Simulation summary

When the (110) surface of HgTl (Pm-3m) (13.3 Å film) is calculated with SG4 (remark: doubtful), the work function is 3.6 eV. When the (100) face of tantalum arsenide (Ta<sub>3</sub>As) (I-4) (12.9 Å slab) is calculated with HSE06 hybrid DFT, the work function is 3.6 eV. We ran HSE06 hybrid DFT on an intermetallic RuIrCo<sub>4</sub>(010) slab (Amm2) (7.8 Å slab) (remark: doubtful) and found that its work function is 4.3 eV. We ran vdW-DF3-opt1 on the (101) face of calcium lanthanum copper oxide (CaLa<sub>2</sub>Cu<sub>2</sub>O<sub>6</sub>) (I4/mmm) (11.1 Å slab) and found that its work function is 4.6 eV. When the (010) surface of Ga5Ge (Cmmm) (11.9 Å film) is calculated with DFT (PBEsol), the work function is 4.3 eV. When the (11-20) surface of BaSr2Ca4 (P3m1) (8.0 Å film) is calculated with HSE06 hybrid DFT, the work function is 2.6 eV. We ran optB88-vdW on a η-AuSn<sub>4</sub>(001) slab (Ccce) (9.8 Å slab) and found that its work function is 4.5 eV. We ran optB88-vdW on an intermetallic BaIr<sub>2</sub>Sn<sub>2</sub>(100) slab (I4/mmm) (4.4 Å slab) and found that its work function is 3.5 eV. We ran r²SCAN+SOC on a marcasite-type PtBi<sub>2</sub>(100) slab (11.2 Å slab) and found that its work function is 4.3 eV. We ran DFT-LDA on the (100) face of cerium titanium germanide (CeTiGe) (P4/nmm) (10.0 Å slab) (remark: doubtful) and found that its work function is 3.5 eV. We ran DFT-LDA on an intermetallic Y<sub>3</sub>ScAg<sub>2</sub>(101) slab (P4/mmm) (17.0 Å slab) and found that its work function is 3.6 eV. We ran DFT (PBEsol) on an intermetallic Y<sub>2</sub>InSn<sub>2</sub>(100) slab (P4/mbm) (7.7 Å slab) (remark: doubtful) and found that its work function is 3.5 eV. When an intermetallic AgAl<sub>3</sub>(100) slab (Pmmn) (4.4 Å slab) is calculated with DFT (PBEsol), the work function is 4.4 eV. We ran r2SCAN meta-GGA on the (110) surface of Sc4Te4Se (C2/m) (11.3 Å film) and found that its work function is 3.7 eV. We ran r2SCAN meta-GGA on the (10-10) surface of Sc2C (P-3m1) (14.2 Å film) and found that its work function is 2.9 eV. When an intermetallic Fe<sub>2</sub>PtAl<sub>3</sub>(110) slab (P4/mmm) (8.2 Å slab) is calculated with SOGGA, the work function is 4.8 eV. We ran DFT (PBEsol) on an intermetallic Zr<sub>5</sub>TiZn<sub>6</sub>(010) slab (Cmmm) (20.7 Å slab) and found that its work function is 4.0 eV. When the (101) face of iridium silicide (Ir<sub>3</sub>Si) (I4/mcm) (6.6 Å slab) is calculated with r2SCAN meta-GGA, the work function is 5.1 eV. We ran DFT (PBEsol) on the (100) surface of CeRuSiH (P4/nmm) (8.3 Å film) and found that its work function is 3.7 eV. We ran r2SCAN meta-GGA on a (010)-cut slab of intermetallic MgNi<sub>5</sub> (about 11 Å thick, with palladium in place of the outermost nickel) (remark: doubtful) and found that its work function is 4.8 eV. We ran HSE06 hybrid DFT on a (001) film of Mg2YNi (about 12 Å thick (on the ordered crystal's own axes)) and found that its work function is 3.2 eV. When an intermetallic CaAu<sub>2</sub>AgAl<sub>2</sub>(11-20) slab (P-3m1) (8.9 Å slab) is calculated with r²SCAN+SOC, the work function is 4.2 eV. When an intermetallic Ag<sub>8</sub>Sn<sub>3</sub>(100) slab (C2/m) (9.1 Å slab) is calculated with TASK, the work function is 3.8 eV. We ran DFT-LDA on an intermetallic CoAu<sub>2</sub>Zn<sub>5</sub>(100) slab (I4/mmm) (9.8 Å slab) and found that its work function is 4.5 eV.